Simulation summary

| Crystal | Symmetry | Case | Theory | Remark | Result |
|---|---|---|---|---|---|
| HCl-adsorbed Cu2O(111) (surface density 0.8 HCl nm⁻², no preadsorbed species) | - | periodic surface cell, 1.24 nm² in area | r2SCAN+rVV10 | a rebuilt layer, which a real surface needn't reach; its electronic state is in doubt | modification-induced vacuum level shift, measured against the potential deep inside the slab 0.02 eV |
| hydroxylated w-ZnO(0001), bridging OH 5.6 nm⁻² | - | etch step *Zn + *OH + HI(g) → *Zn-I + H2O(g) (HI turning OH into H2O), simulation box with 1.08 nm² in-plane area | r2SCAN+rVV10 | the polar slab has an unscreened field | slab HOMO energy vs. vacuum before the reaction step -4.23 eV; E_LUMO − E_vac of the slab before reaction -2.70 eV; E_HOMO of the reacted slab (E_vac = 0, any gas product removed) -5.25 eV; E_LUMO − E_vac of the slab (after the step, any gaseous product desorbed) -3.65 eV |
| process e⁻ + TaCl4(NiPr2) → TaCl4 + NiPr2⁻ (dissociative attachment, gas phase) | - | - | r2SCAN-D4//ωB97X-D3(BJ) | not checked against measurements | thermochemical reaction threshold ΔE(0 K) 2.48 eV |
| clean C54-TiSi2(001) | - | surface Ti atom (bonded to 5 Si, and to Br of the adsorbate; 0.1 Å above the adsorbate-free surface's top heavy atom) beside adsorbed atomic Br, adsorbate coverage of 0.64 per nm² | r2SCAN+rVV10 | the thin slab distorts; the surface is metastable, as it has a lower form; includes a rearrangement of the slab; a bond of the surface opens | d_min(Ti–Si) 2.60 angstrom; Ti-Si bond length (max) 2.77 angstrom; surface–adsorbate Ti–Br bond length 2.65 angstrom |
| amorphous In-Ga oxide (In:Ga = 1:5) | - | O atom (neighbours Ga at 1.87 Å (which has 4 O), Ga at 1.89 Å (4 O), In at 2.17 Å (4 O); 6.4 Å from the defect) at an O vacancy holding one H (charge 0; as H on metal; the missing O was bonded to 1 In and 2 Ga; nearest metals Ga at 1.9 Å, In at 2.2 Å, Ga at 2.3 Å, Ga at 3.1 Å and Ga at 3.5 Å) | HSE06 on r2SCAN geometries | a learned potential made the glass; this form is never the stable one in HSE06 | local s spin magnetization inside the PAW sphere 0.008 electrons; np↑ − np↓ within the atomic PAW sphere 0.046 electrons |
| amorphous In-Ga-Zn oxide (In:Ga:Zn = 2:3:1) | - | O atom (bonded to 2 In and 1 Ga at 1.81 to 2.12 Å), defect-free, quenched sample 4 | r2SCAN with semicore states | such values missed their lab check; a learned potential made the glass | C_Q(¹⁷O) 4.52 MHz |
| ferroelectric Pca2_1 Hf0.5Zr0.5O2(001) film sandwiched between Ti-terminated TiN(111) electrodes under short-circuit conditions | - | 8 cation planes thick, ordered alloy, rock-salt TiN strained to fit the film, abrupt single-domain model, polarization counted from cubic fluorite, with La in place of all the outermost cations and 1/2 O removed for each outermost cation at its top interface, polarized toward the top interface | RPBE on r2SCAN+rVV10 geometries | the same calculation in HSE06 missed its lab check; sensitive to spin | conduction-band offset from the electrode Fermi level (P away from the interface) 0.79 eV; conduction-band offset from the electrode Fermi level (P toward the interface) 0.87 eV; hole Schottky barrier height with polarization pointing away from the interface 3.36 eV; p-type SBH (polarization into the interface) 3.28 eV |
| RhAl (rhodium aluminide) | #221 | Ge in solid solution, chemical potentials bounded by the elemental phases or spontaneous vacancy formation, competing compounds not considered | DFT (r2SCAN) | this method missed its lab check; this route is in doubt | Rh-rich equilibrium activation enthalpy of diffusion via V_Rh, with its most stable site as the zero of energy 9.06 eV; equilibrium Ea for Al-vacancy-assisted diffusion from the ground-state site, Rh-rich 1.90 eV; equilibrium Ea for Rh-vacancy-assisted diffusion from the ground-state site, Al-rich 3.72 eV; Al-rich equilibrium activation enthalpy of diffusion via V_Al, with its most stable site as the zero of energy 3.69 eV |
| gas-phase dissociation PdMe2(PMe3)⁺ (rearranged) → PdMe(PMe3) + CH3⁺ | - | - | ωB97M-V//ωB97X-D3(BJ) | not checked against measurements | dissociation energy D_0 6.21 eV |
| intermediate of the gas-phase ligand exchange MoOF4 + Al(N(CH3)2)3 → MoO(N(CH3)2)F3 + Al(N(CH3)2)2F | - | in the singlet state, with the new bonds and those yet to be cleaved | ωB97M-V//ωB97X-D3(BJ) | not checked against measurements | relative enthalpy at 298 K (vs. separated reactants) -182.5 kJ mol⁻¹ |
| near-interface oxygen vacancy in a-La2O3/a-SiO2 | - | 1.2 Å into the amorphous SiO2 from interface 1, total charge 0, reaction: Si-Si + H2O → Si-OH + H-Si | HISS | one path at one site in one model; a route with other bond changes is lower; not checked against measurements | activation energy of the reverse reaction 3.48 eV |
| sapphire (aluminium oxide) | - | H–Zn complex (H_{i}–Zn_{Al}), net spin moment: 0 μB for charge 0, 1 μB for charge -1, metastable defect configuration for charge 0 | hybrid DFT (HSE06) | one charge is never the lowest (negative U) | (0/1−) thermodynamic transition level above the valence band edge 6.37 eV; (0/1−) thermodynamic transition level below the conduction band edge 1.74 eV |